DFT results

DFT-LDA gives a (100) slab of MgPb [#12] (21.9 Å thick layer) an E_vac − EF of 3.95 eV.
vdW-DF-cx gives a (10-10) slab of Ti2VCN2 [#164] (5.2 Å thick layer) (remark: doubtful) an E_vac − EF of 3.65 eV.